Computed values

N_O in amorphous In-Ga oxide (In:Ga = 2:1), charge -1, as a nitride ion, with N bonded to Ga at 1.86 Å, Ga at 1.90 Å, In at 2.19 Å, In at 2.37 Å by DFT (r2SCAN) (remark: a learned potential made the glass) -> largest harmonic vibrational wavenumber with only the defect atoms free to move 779 cm^-1, Bader charge of that N -1.57 e
dissociation of adsorbed CH3O into adsorbed HCHO and H on Mo/N-terminated β-Mo2N(001) by harmonic transition-state theory on RPBE//rev-vdW-DF2 -> base-10 logarithm of the forward reaction rate constant in s⁻¹ at 200 °C 3.7, base-10 logarithm of the forward reaction rate constant in s⁻¹ at 300 °C 5.2, base-10 logarithm of the forward reaction rate constant in s⁻¹ at 400 °C 6.2, log10 of the reverse reaction rate per site in s⁻¹ at unit coverages and 300 °C 4.9
am-InGaZnO4, O atom (bonded to 2 Ga and 1 Zn; 3.91 Å from the defect) at an O vacancy holding two H (charge +2; as one H on metal and a hydroxyl; the missing O was bonded to 2 In and 1 Ga; nearest metals Ga at 1.8 Å, In at 2.1 Å, In at 3.0 Å, Ga at 3.7 Å and Ga at 3.7 Å) by DFT (r2SCAN) (remark: not checked against measurements; a learned potential made the glass; without the cell's charged background, about 0.2 eV higher per unit of positive charge; with the core hole its sign may differ) -> initial-state ΔBE(O 1s) vs. the O mean in the defect-free film -0.14 eV, defect-induced initial-state shift in the O 1s binding energy of the same atom 0.10 eV
Si36F8O68 model of FSG (SiOF) containing 7 atom % F, one triplet O2 molecule, at one cell's bottleneck, in a ring of 9 Si and 9 O atoms, centred 1.72 Å from the nearest atom of the undisturbed glass, closest contact O to F 2.45 Å, at the transition state by r²SCAN+rVV10 (remark: the glass is a bond-switching model; the search can miss sites where the gas takes an electron or reacts) -> net charge of the molecule from Bader analysis -0.03 e, guest-to-free-molecule spin moment ratio 0.98, molecular bond length d 1.225 Å, largest shift in position of a host atom 0.81 Å, ΔE_strain of the amorphous host 0.54 eV
P21/c HfO2 with 6.25% of the cations replaced by Mg, charge-balanced by O vacancies at 3.12% site concentration, epitaxially strained to the (111) plane of the polar phase at +2% biaxial strain, in its own lowest-energy orientation, single Hf30Mg2O62 SQS by r²SCAN+rVV10 (remark: not checked against measurements) -> calculated VBM–CBM gap (counting any defect levels) 4.28 eV
H-terminated Ge(110) (apart from the reaction site), band of the Si-H stretch of SiH3 bonded to Si (2 modes per cell) at the reacting site after the step Si2H6(g) → Si2H5* + H* (at two bonded surface atoms (bare Ge and bare Ge)), lateral cell size 1.4 nm² by rev-vdW-DF2 (remark: not checked against measurements; the product may have lower forms) -> integrated IR absorption intensity per cell, polarised along the surface normal 66 km/mol
non-crystalline In–Ga–Zn oxide with [In]:[Ga]:[Zn] = 1:3:6, In atom (neighbours O at 2.06, 2.11, 2.27, 2.30 and 2.54 Å; H at 2.04 Å; nearest metal Ga at 3.21 Å; 1.82 Å from the defect) at an O vacancy holding one H (charge +1; as H on metal; the missing O was bonded to 2 In, 1 Ga and 1 Zn; nearest metals In at 1.8 Å, Zn at 2.2 Å, Ga at 2.2 Å, In at 2.5 Å and Zn at 3.4 Å) by LAK ΔSCF on r²SCAN geometries (remark: not checked against measurements; a learned potential made the glass; includes a lasting rearrangement of the glass; without the cell's charged background, about 0.2 eV higher per unit of positive charge) -> In 3d XPS binding energy shift vs. the mean over In atoms in the defect-free film 0.38 eV
Ni2Zn3Ge (Fd-3m), r2SCAN structure by hybrid DFT (HSE06) -> ρ₀λ product (constant mean free path approximation) 13.2 ×10⁻¹⁶ Ω m²
P solute occupying an interstice in the Σ9 (114)/[1-10] symmetric tilt GB of bcc W, areal density of 1 P per 0.21 nm² of interface, extension normal to the interface at 0 K, in-plane cell vectors frozen, 34-site bicrystal, minimum width 4.5 Å, interfaces 13 Å apart, strain relative to the P-free bicrystal length, tensile stress positive by DFT-PBEsol -> σ_nn(ε = 14.25%) 29.9 GPa
dissociation step *CH2CCH → *CH2C + *CH on the (111) facet of Cu by harmonic transition-state theory on r²SCAN+rVV10//rev-vdW-DF2 (remark: the same calculation in rev-vdW-DF2 missed its lab check on barriers) -> base-10 logarithm of the forward reaction rate constant in s⁻¹ at 200 °C -4.8, base-10 logarithm of the forward reaction rate constant in s⁻¹ at 300 °C -1.8, base-10 logarithm of the forward reaction rate constant in s⁻¹ at 400 °C 0.3, log10 of the reverse reaction rate per site in s⁻¹ at unit coverages and 300 °C 9.6
amorphous Al2O3 with 7.2×10¹⁴ OH/cm², bis(cyclopentadienyl)cobalt adsorbed, surface cell area 1.11 nm², p = 10 Pa by transition-state theory on optB88-vdW//r²SCAN+rVV10 (remark: not checked against measurements; one patch of a glass that a learned potential made; the slab has a lower form) -> log10 of the fractional coverage of physisorbed or chemisorbed intact molecules in equilibrium with the gas at 250 °C, not counting reactions -4.0
NiCp2 adsorbed on Ni/Si-terminated NiSi(010) (axes b < a < c) by optB88-vdW//rev-vdW-DF2 (remark: the same calculation in rev-vdW-DF2 missed its lab check on binding energies) -> free energy of adsorption with harmonic vibrational contributions at 200 °C and 10 Pa -0.59 eV, free energy of adsorption with harmonic vibrational contributions at 300 °C and 10 Pa -0.29 eV, free energy of adsorption with harmonic vibrational contributions at 400 °C and 10 Pa 0.01 eV
gas-phase reaction Ga(NEtMe)3 + H2O → Ga(NEtMe)2(OH) + HNEtMe by transition-state theory on ωB97M-V//PBE0-D3(BJ) (remark: not checked against measurements; the saddle lies below the separated products; the reactants first form a complex; the barrier from the reactants' complex may be much higher) -> log10 of the pseudo-first-order rate coefficient (s⁻¹) at 200 °C under 100 Pa of the co-reactant 4.4, log10 of the pseudo-first-order rate coefficient (s⁻¹) at 300 °C under 100 Pa of the co-reactant 4.0, log10 of the pseudo-first-order rate coefficient (s⁻¹) at 400 °C under 100 Pa of the co-reactant 3.6
asymmetric 52.2° grain boundary (5 -11 3)/(-5 -9 7) (Σ31) in CsCl-type NiAl by r²SCAN + Landauer transport (remark: this method missed its lab check on pure metals' clean boundaries; may depend on the cell's size; a form of nearly equal energy has another resistance; may not be converged) -> area-normalized resistance 0.685 fΩ m², mean electron reflection probability for incidence from the (5 -11 3) grain 40.6 %, mean electron reflection probability for incidence from the (-5 -9 7) grain 42.9 %, areal Landauer conductance 0.6095 ×10¹⁵ S/m²
the gas-phase dissociative electron attachment e⁻ + BH2(NCO) → BH(NCO)⁻ + H by r²SCAN-D4//ωB97X-D3(BJ) (remark: not checked against measurements; a ground state's spin is unsure) -> thermochemical reaction threshold ΔE(0 K) 3.69 eV
the product complex of the gas-phase reaction Zr(N(CH3)2)4 + HOSiH2OSiH2OH → Zr(OSiH2OSiH2OH)(N(CH3)2)3 + HN(CH3)2, singlet; path: proton relay through the neighboring OH; second reactant: a molecular model of a pair of neighbouring silanols; surface modeled: silica by PW6B95-D3(BJ)//ωB97X-D3(BJ) (remark: not checked against measurements) -> H(298 K) − ΣH(free reactants, 298 K) -190.6 kJ/mol